When SiF4 (tetrafluorosilane) (I-43m) is calculated with r2SCAN+D3(BJ), the Voigt–Reuss–Hill shear modulus is 4.82 GPa, the isotropic Young's modulus in the Voigt–Reuss–Hill (VRH) scheme is 12.48 GPa, the single-crystal elastic constant C11 is 12.11 GPa, the single-crystal elastic constant C12 is 9.19 GPa and the single-crystal elastic constant C44 is 10.10 GPa.
When LiSb3O4Br2 (Amm2) (lattice fixed to that of LiSb3O4Cl2) is calculated with PBEsol, the Voigt–Reuss–Hill shear modulus is 35.73 GPa, the isotropic Young's modulus in the Voigt–Reuss–Hill (VRH) scheme is 92.39 GPa, the ν_H is 0.293, the aggregate compressional wave velocity V_P is 4.463 km/s and the aggregate shear-wave velocity V_S is 2.415 km/s.
When intermetallic CaPdMn (Imma) is calculated with SevenNet-0 (machine-learned potential) (remark: not the ground state), the Voigt–Reuss–Hill shear modulus is 24.38 GPa, the isotropic Young's modulus in the Voigt–Reuss–Hill (VRH) scheme is 65.65 GPa, the ν_H is 0.346, the aggregate compressional wave velocity V_P is 4.307 km/s, the aggregate shear-wave velocity V_S is 2.087 km/s and the elastic Debye temperature θ_D is 257.6 K.
We ran PBEsol on ordered Mg0.4Cd0.6Se (I-4m2) and found that its Voigt–Reuss–Hill shear modulus is 15.13 GPa, its isotropic Young's modulus in the Voigt–Reuss–Hill (VRH) scheme is 41.23 GPa, its single-crystal elastic constant C11 is 75.80 GPa, its single-crystal elastic constant C12 is 31.36 GPa and its single-crystal elastic constant C13 is 43.99 GPa.
When HfSeS4 (P2/m) is calculated with rev-vdW-DF2, the Voigt–Reuss–Hill shear modulus is 24.65 GPa, the isotropic Young's modulus in the Voigt–Reuss–Hill (VRH) scheme is 60.41 GPa and the ν_H is 0.225.
We ran PET-OMat-S (machine-learned potential) on the potassium sodium iron bromide K2NaFeBr6 (Fm-3m) (remark: not the ground state) and found that its Voigt–Reuss–Hill shear modulus is 7.41 GPa, its isotropic Young's modulus in the Voigt–Reuss–Hill (VRH) scheme is 19.80 GPa, its single-crystal elastic constant C11 is 35.27 GPa, its single-crystal elastic constant C12 is 12.66 GPa, its single-crystal elastic constant C44 is 5.55 GPa and its ν_H is 0.337.
When the titanium cobalt nickel germanide Ti2CoNiGe2 (Pmc21) is calculated with PET-OMat-S (machine-learned potential), the Voigt–Reuss–Hill shear modulus is 74.09 GPa, the isotropic Young's modulus in the Voigt–Reuss–Hill (VRH) scheme is 191.8 GPa, the ν_H is 0.295, the aggregate compressional wave velocity V_P is 5.976 km/s, the aggregate shear-wave velocity V_S is 3.225 km/s and the elastic Debye temperature θ_D is 445.4 K.
We ran SevenNet-l3i5 (machine-learned potential) on BaAgTeF (P4/nmm) (on the lattice of EuAgTeF) and found that its Voigt–Reuss–Hill shear modulus is 21.08 GPa, its isotropic Young's modulus in the Voigt–Reuss–Hill (VRH) scheme is 57.34 GPa, its single-crystal elastic constant C11 is 106.4 GPa, its single-crystal elastic constant C12 is 57.24 GPa, its single-crystal elastic constant C13 is 59.98 GPa and its single-crystal elastic constant C33 is 68.65 GPa.